First-principles data

Formula; Symmetry; System; Functional; Remark; Result
La2MoO5; I4/m; (211) surface, top layer 4 O, then MoO; r²SCAN+U; -; local magnetic moment of the topmost Mo atoms 0.39 μ_B
zinc blende GaAs; -; In_Ga–In_Ga pair; hybrid DFT (HSE06); -; magnetic moment (q = 0) 0 μ_B
Cs4Mg3H10; Cmce; point defect Al_Mg, Wyckoff position 4a at (0, 0, 0), chemical potentials set by the host's decomposition phases; r²SCAN with HSE06 band edges; further charges may be stable; "energy of formation for net charge +1 with the electron chemical potential at the VBM -2.33 eV; energy of formation for net charge -1 with the electron chemical potential at the VBM 5.93 eV"
Al2SiTe; I-42d; point defect Mn_Al; r²SCAN+rVV10 with HSE06 band edges; further charges may be stable; "number of unpaired spins in charge state 0 4; number of unpaired spins in charge state -1 5"
BaIr2Si9; C2/c; (010) surface, top layer half a plane of Si, then Ba; DFT (r2SCAN); -; Si surface-atom displacement along the outward normal, referenced to the slab center 0.11 Å
B-Ta2O5; C2/c; (100) surface, ending in O over Ta; DFT (r2SCAN); -; O surface-atom displacement along the outward normal, referenced to the slab center 0.04 Å
CuAgZn2; P4/mmm; (001) surface, top layer half a plane of Ag, then Zn; DFT (r2SCAN); -; mean tensile surface stress (τ_11 + τ_22)/2 0.6 N/m
Ag3Cu3P2S8; P1; Cd on Ag's site, site 1a at 0.01 0.47 0.74; r²SCAN with HSE06 band edges; further charges may be stable; "(+/-) charge transition level above the VBM 1.91 eV; (+/-) charge transition level below the CBM 0.42 eV"
wolframite-type GaTaO4; P2/c; interstitial O; r²SCAN with HSE06 band edges; -; "(2+/+) charge transition level above the VBM 0.89 eV; (2+/+) charge transition level below the CBM 4.26 eV; (+/0) charge transition level above the VBM 1.08 eV; donor ionization energy (+/0) 4.06 eV; (0/2-) charge transition level above the VBM 2.96 eV; (0/2-) charge transition level below the CBM 2.19 eV"
elpasolite Cs2NaBiF6; -; (100) surface, top layer NaBiF4, then Cs2F2, from the bulk band edges; hybrid DFT (HSE06); -; E_vac − E_CBM 0.02 eV
InGaZnO4; P2/m; Sn_In–F_i pair, compositionally ordered alloy; hybrid DFT (HSE06); "Sn_In–F_i(+2) can rearrange into a lower defect; Sn_In–F_i can rearrange into a lower defect; F_i can rearrange into a lower defect"; complex binding energy (energy cost of separating the pair) for E_F at the VBM -0.63 eV
MgZn7Se8; F-43m; point defect Cr_Mg; r²SCAN with HSE06 band edges; -; "number of unpaired spins in charge state +2 2; number of unpaired spins in charge state +1 3; number of unpaired spins in charge state 0 4; number of unpaired spins in charge state -1 5"